Simulation summary

When F⁻ attack on a Si(OSiH3)2F-OSiH3 cluster representing SiO2 with Si–O bond rupture in aqueous medium (3 additional explicit water molecules, 1 M etchant, associative mechanism) is calculated with ωB97M-V/SMD//B3LYP-D4 (remark: this method missed its lab check; no saddle was found, so a constrained structure stands in for it), the ΔG_TS2 relative to the free reactants (Si-O breaking, T = 25 °C) is 72.9 kJ/mol.

When the aqueous cleavage of the Si-Si bond of Si(OH)3-SiH(SiH3)2 (a cluster model of silicon) by OH⁻ (3 further explicit waters, etchant at 1 mol/L, associative path) is calculated with ωB97M-V/SMD//B3LYP-D4 (remark: this method missed its lab check; in ωB97M-V/SMD it lies below a neighboring minimum, so is no barrier from that side), the G(TS2) − G(separated reactants) for the Si–Si bond-breaking step at 25 °C is 5.5 kJ/mol.